First-principles data

Formula & Symmetry & Method & Spectral width of Eu(II) luminescence at room temperature [meV] \\
\hline
strontium thioaluminate & No. 66 & a calculation of Eu²⁺'s light (r2SCAN+U ΔSCF and a learned potential's force constants) & 150 \\